Crystal  Symmetry  Case  lab value  Method  Remark  Result
ordered Ga0.2Al0.8P  Imm2, orthorhombic  under an applied pressure of 1 GPa  -  DFT-PBEsol  -  lowest zone-centre optic mode frequency (negative when imaginary) 88.07 1/cm; average high-frequency dielectric constant 8.729; static refractive index n(0) averaged over directions 2.955
cubic BaTiO3  Pm-3m, cubic  -1% (001) biaxial strain  -  DFT-PBE  -  lowest zone-centre optic mode frequency (negative when imaginary) -265.5 1/cm
BaHfN2  R3m, rhombohedral  -2.4% (0001) biaxial strain  -  DFT-PBEsol  -  lowest zone-centre optic mode frequency (negative when imaginary) 62.85 1/cm; average high-frequency dielectric constant 7.327
half-Heusler MgCuBi  -  +0.75% (110) biaxial strain  -  DFT-PBEsol  -  lowest zone-centre optic mode frequency (negative when imaginary) 138.9 1/cm
Nb3VC2  P3m1  +3.6% shear strain between [0001] and [11-20]  -  PET-OMat-S (machine-learned potential)  -  lowest zone-centre optic mode frequency (negative when imaginary) 48.57 1/cm
cubic perovskite PbTiO3  -  relaxed from Pm-3m  PbTiO3 (P4mm): electronic permittivity = 6.25  DFT-PBEsol  -  lowest zone-centre optic mode frequency (negative when imaginary) -147.0 1/cm; average high-frequency dielectric constant 8.634
ZnCr2O4  Fd-3m  +2.4% biaxial strain in the (001) plane, other dimensions held  -  DFT-PBEsol  not the ground state  lowest zone-centre optic mode frequency (negative when imaginary) 159.4 1/cm
WMoSe4  P-6m2  +3% biaxial strain in the (0001) plane  -  DFT (LDA)  -  lowest zone-centre optic mode frequency (negative when imaginary) 25.55 1/cm
ordered GaP0.5Sb0.5  P3m1, trigonal  -  -  DFT-PBE  -  lowest zone-centre optic mode frequency (negative when imaginary) 49.13 1/cm
ordered Sn0.25Si0.75  Fmm2, orthorhombic  +3.6% [100]/[001] shear strain  -  DFT (LDA)  -  lowest zone-centre optic mode frequency (negative when imaginary) 97.15 1/cm
Ca2TiMnO6  P4/mmm, tetragonal  -  -  PET-OMat-S (machine-learned potential)  not the ground state  lowest zone-centre optic mode frequency (negative when imaginary) -91.80 1/cm
FePt3B4  Pm, monoclinic  -  -  PET-OMat-S (machine-learned potential)  -  lowest zone-centre optic mode frequency (negative when imaginary) 72.37 1/cm
ordered AlP0.5As0.5  R3m, rhombohedral  -  -  DFT-PBE  -  lowest zone-centre optic mode frequency (negative when imaginary) 90.31 1/cm; average high-frequency dielectric constant 8.793; static refractive index n(0) averaged over directions 2.965; ne − no -0.002
PbO  Pmn2_1, orthorhombic  +1.6% (010) biaxial strain  -  DFT (LDA)  doubtful  lowest zone-centre optic mode frequency (negative when imaginary) 49.92 1/cm
ordered Al0.75In0.25P  P-43m, cubic  -1% axial strain in the [001] direction  -  DFT-PBEsol  -  lowest zone-centre optic mode frequency (negative when imaginary) 90.64 1/cm
marcasite-type OsSb2  -  uniaxially strained by +2% along [100], zero transverse strain  -  DFT (r2SCAN)  -  lowest zone-centre optic mode frequency (negative when imaginary) 96.93 1/cm
ZnGeN2  R3m, rhombohedral  -  -  PET-OMAD-S (machine-learned potential)  -  lowest zone-centre optic mode frequency (negative when imaginary) 119.8 1/cm
Fe2TeSe  R-3m  -  -  PET-OMat-S (machine-learned potential)  -  lowest zone-centre optic mode frequency (negative when imaginary) 42.43 1/cm
cubic SnO2  Pa-3, cubic  -  -  DFT-PBE  -  lowest zone-centre optic mode frequency (negative when imaginary) 99.65 1/cm
Ag2CuBr3  P-3m1, trigonal  -  -  PET-MAD-S 1.6 (machine-learned potential)  -  lowest zone-centre optic mode frequency (negative when imaginary) 18.52 1/cm
RbOH  Cmcm, orthorhombic  -1% (001) biaxial strain  -  revPBE  doubtful: it relaxed to a cell whose proportions differ from the given one's by over 8%  lowest zone-centre optic mode frequency (negative when imaginary) 55.93 1/cm
Na2MgCd  P63/mmc  +4.5% uniaxial strain along [1-100], other dimensions held  -  MACE-MPA-0 (machine-learned potential)  -  lowest zone-centre optic mode frequency (negative when imaginary) 37.19 1/cm
hexagonal CdTe  P6_3mc, hexagonal  +1% axial strain in the [1-100] direction  -  DFT-PBE  -  lowest zone-centre optic mode frequency (negative when imaginary) 27.24 1/cm
beta-NiAl  -  +1% (001) biaxial strain  -  MACE-MPA-0 (machine-learned potential)  -  lowest zone-centre optic mode frequency (negative when imaginary) 268.6 1/cm
Ni4TiSnO8  F-43m  -  -  MACE-MPA-0 (machine-learned potential)  not the ground state  lowest zone-centre optic mode frequency (negative when imaginary) 121.0 1/cm
Cd2PI  R3m  +0.75% biaxial strain in the (0001) plane  -  DFT-PBEsol  -  lowest zone-centre optic mode frequency (negative when imaginary) 33.64 1/cm
MgZn  Fd-3m  -  -  DFT (r2SCAN)  -  lowest zone-centre optic mode frequency (negative when imaginary) 107.5 1/cm
wurtzite InN  P63mc  -1% biaxial strain in the (10-10) plane  -  PET-OMat-S (machine-learned potential)  -  lowest zone-centre optic mode frequency (negative when imaginary) 88.51 1/cm
CdF2  -  free-standing 2D crystal  -  PET-OMat-S (machine-learned potential)  -  lowest zone-centre optic mode frequency (negative when imaginary) 234.0 1/cm
rutile MgF2  P4_2/mnm, tetragonal  -1.2% (001) biaxial strain  unstrained MgF2 (P42/mnm): refractive index = 1.35 (at 4300 nm, Irtran-1), size of the birefringence = 0.012 (single crystal, at 589.3 nm); unstrained MgF2 (rutile, P42/mnm): electronic permittivity = 1.91  r2SCAN+D3(BJ)  -  lowest zone-centre optic mode frequency (negative when imaginary) 66.24 1/cm; average high-frequency dielectric constant 1.959; static refractive index n(0) averaged over directions 1.400; ne − no 0.014
LiCuH2  I-42d, tetragonal  -  -  MACE-MPA-0 (machine-learned potential)  -  lowest zone-centre optic mode frequency (negative when imaginary) 104.4 1/cm
ordered Ba0.5Sr0.5HfO3  Fm-3m, cubic  -  -  SevenNet-l3i5 (machine-learned potential)  -  lowest zone-centre optic mode frequency (negative when imaginary) -107.8 1/cm